Calculated properties

With r2SCAN+rVV10 with HSE06 band edges, we obtain for cubic BaSnO3(100) with an orthorhombic BaBr2(001) overlayer a valence offset (film less substrate) of 0.403 eV and a conduction offset (film less substrate) of 3.01 eV.
Calculations on a zinc-blende ZnTe(111)A/antifluorite Li2O(111) junction, lattice match 2 with r2SCAN+rVV10 yield a work of separation of 0.486 J/m², a shortest distance across of 2.05 Å and an interface dipole of 2.02 eV.
Calculations on a cubic PbSe(100)/orthorhombic PdP2O6(010) junction, lattice match 2 with r2SCAN+rVV10 yield a shortest distance across of 2.46 Å.
With r2SCAN+rVV10, we obtain for monolayer WS2 on Ag(111) a unrelaxed work of separation of 0.635 J/m², a spacing of 2.76 Å, a work function of the contact of 4.58 eV and a change of vacuum level on adding the sheet of -0.313 eV.
With r2SCAN+rVV10, we obtain for an orthorhombic ScAlN2(110) [wurtzite (10-10)]/monoclinic TiS3(001) junction a work of separation of 0.608 J/m², a shortest distance across of 2.69 Å and an interface dipole of -0.513 eV.
With r2SCAN+rVV10, we obtain for a cubic RuAl(100)/monoclinic Ga2O3(100) junction (remark: this method failed a lab check: work of separation) a work of separation of 2.27 J/m².
With r2SCAN+rVV10 with HSE06 band edges, we obtain for rhombohedral NaHF2(11-20) with a rhombohedral RbLuSe2(11-20) overlayer, lattice match 2 a valence offset (film less substrate) of 5.59 eV and a conduction offset (film less substrate) of -1.17 eV.
Calculations on rhombohedral NdAlO3(0001) contacted by fcc Ag(111), lattice match 4 with r2SCAN+rVV10 with HSE06 band edges (remark: this method failed a lab check: a barrier's change between two metals on one substrate; 4f levels left out) yield an electron barrier of 1.47 eV and a hole barrier of 4.21 eV.
With r2SCAN+rVV10, we obtain for R-3 MgTiO3(0001) on P63/mmc BN(0001) a work of separation of 0.529 J/m², a shortest distance across of 2.48 Å and an interface dipole of 0.582 eV.
Calculations on 1L-GeBi2Te4/1L-In2Se3-tet with r2SCAN+rVV10 yield a binding energy of 13.0 meV/Å², a spacing of 3.59 Å and an interface dipole of 0.000237 eV.
Calculations on Fm-3m LiI(110) on F-43m InP(110), fit 2 with r2SCAN+rVV10 yield a work of separation of 0.657 J/m², a shortest distance across of 2.57 Å and an interface dipole of -0.405 eV.
With DFT (r2SCAN), we obtain for Cu with Bi in solid solution a slope of the stacking-fault energy of -8.45 mJ/m² per at.%, a stacking-fault energy of the pure metal of 51.1 mJ/m² and a volume added per dissolved atom of 16.3 Å³.